MACE-MPA-0 (machine-learned potential) run on CGaOY [R3̄m, rhombohedral] finished: G_VRH = 68.00 GPa, Young's modulus (Voigt–Reuss–Hill average) = 174.4 GPa, c11 = 220.6 GPa, c12 = 70.52 GPa, c13 = 95.21 GPa, c33 = 242.6 GPa
rVV10 run on Hf₂S₆Ti [C2/m, monoclinic] (remark: without LO-TO splitting) finished: highest-frequency Γ mode without LO–TO splitting = 332 1/cm
r²SCAN+D3(BJ) run on S₇SeSn₃Zr [P3m1, trigonal], +3.38% shear strain between [11-20] and [1-100] finished: E(ε) − E(0) = 4.201 meV/atom, shear stress τ = 1.708 GPa
PET-OMAD-S (machine-learned potential) run on half-Heusler BiCoHf (remark: without LO-TO splitting) finished: highest-frequency Γ mode without LO–TO splitting = 217 1/cm